Cu2YNa3Se4 (#51)
functional: hybrid DFT (HSE06)
heat of formation: -1.16 eV per atom

MgBi2O6 (#136)
functional: DFT (r2SCAN)
first-stage gravimetric O2 release capacity: 3.0 %